With DFT (PBEsol), we obtain for AlTa (P4/mmm, #123) a mass density of 10.51 g cm⁻³, a mean nearest-neighbour distance of 2.807 angstrom, a unit-cell parameter a of 2.807 angstrom, a c-axis length of 4.169 angstrom and a minimum distance from Al to any other atom of 2.807 angstrom.
With DFT (PBE), we obtain for ZrWSi4 (F222) a mass density of 7.093 g cm⁻³, a mean nearest-neighbour distance of 2.559 angstrom, a unit-cell parameter a of 4.849 angstrom, a b of 8.616 angstrom, a c-axis length of 8.683 angstrom and an average Zr-site bond length (14 nearest neighbors) of 2.908 angstrom.